r2SCAN+DMFT at 600 K, paramagnetic run on NbMoO₄ (Cmmm, #65), double counting: following, kelvin: 600 finished: largest long-lived local moment along one axis in paramagnetic DMFT = 2.64 μB
r2SCAN+DMFT at 600 K, paramagnetic run on fresnoite-type Ba₂VSi₂O₈, double counting: following, kelvin: 600 finished: largest long-lived local moment along one axis in paramagnetic DMFT = 1.02 μB, max. local √⟨m_z²⟩ (DMFT) = 1.57 μB
r2SCAN+DMFT at 600 K with a fixed double counting, paramagnetic run on orthorhombic perovskite ScVO₃, double counting: fixed, bands: r2scan, kelvin: 600 finished: largest long-lived local moment along one axis in paramagnetic DMFT = 1.91 μB, max. local √⟨m_z²⟩ (DMFT) = 2.14 μB
r2SCAN+DMFT at 600 K with a fixed double counting, paramagnetic run on Sr2Ru3O8 (C2/m), double counting: fixed, bands: r2scan, kelvin: 600 finished: largest long-lived local moment along one axis in paramagnetic DMFT = 1.13 μB, max. local √⟨m_z²⟩ (DMFT) = 1.78 μB
r2SCAN+DMFT at 600 K, paramagnetic run on Mg3NiO4 (R-3m), double counting: following, bands: r2scan, kelvin: 600 finished: largest long-lived local moment along one axis in paramagnetic DMFT = 1.89 μB, max. local √⟨m_z²⟩ (DMFT) = 1.92 μB
r2SCAN+DMFT at 600 K, paramagnetic run on Y₅Mo₂O₁₂ (C2, #5) finished: largest long-lived local moment along one axis in paramagnetic DMFT = 0.71 μB
r2SCAN+DMFT at 600 K, paramagnetic run on BiCrTeO₆ (P3̄1c, #163) finished: largest long-lived local moment along one axis in paramagnetic DMFT = 2.90 μB
PBEsol+DMFT at 600 K with a fixed double counting, paramagnetic run on SrCaCu(PO4)2 (P-1), double counting: fixed, bands: pbesol, kelvin: 600 finished: largest long-lived local moment along one axis in paramagnetic DMFT = 0.82 μB, max. local √⟨m_z²⟩ (DMFT) = 0.91 μB
r2SCAN+DMFT at 600 K with a fixed double counting, paramagnetic run on HgCr2S4 (Fd-3m) finished: largest long-lived local moment along one axis in paramagnetic DMFT = 3.10 μB